Simulation summary

Within r²SCAN+rVV10, polar orthorhombic (Pca21) ZrO2 with Ge on 6.25% of the cation sites (clamped to the polar phase's (001) plane at -1% biaxial strain, in its own lowest orientation, one quasi-random Zr30Ge2O64 cell) is found to have an effective coordination number of germanium of 5.7, a mean bond distance of Ge to its bonded neighbours of 1.920 Å, an effective coordination number of zirconium of 6.6, a mean bond distance of Zr to its bonded neighbours of 2.131 Å, an effective coordination number of oxygen of 3.2 and a mean bond distance of O to its bonded neighbours of 2.112 Å.